DFT results

According to LAK, Mn3SSe2 (space group C2/m, No. 12) (+4.5% (010) biaxial strain, out-of-plane dimension fixed) has a magnetic moment per atom of 0.00 μB/atom. According to vdW-DF-C09, MgGeN2 (space group R-3m, No. 166) (biaxial ε_∥ = +1%, (0001) plane) has a wavenumber of the lowest-lying optical phonon at the Brillouin zone centre (negative if imaginary) of 216.0 cm-1. At the PET-OMat-S (machine-learned potential) level, ordered Zr0.5Ti0.5VO4 (space group C222, No. 21) shows a volume per atom of 12.3 Å^3/atom. At the PET-OMat-S (machine-learned potential) level, GeSi2 (space group Cm, No. 8) (uniaxial strain ∥ [010]: -0.8%) shows a volume per atom of 23.0 Å^3/atom. According to PBE+D3(BJ), BiSbS3 (space group R3m, No. 160) has a calculated minimum vertical band gap of 0.389 eV. At the revPBE level, a sheet of SnSb2S2Te2 (-1% biaxial strain in its plane) (remark: doubtful) shows an ionization potential of 4.31 eV. According to SevenNet-0 (machine-learned potential), FeNi3B4 (space group Cm, No. 8) has a volume per atom of 8.1 Å^3/atom. According to LDA, TaReS2Te2 (space group P-6m2, No. 187) (remark: doubtful: it includes the strain energy of another functional's geometry) has a formation energy of -0.57 eV/atom.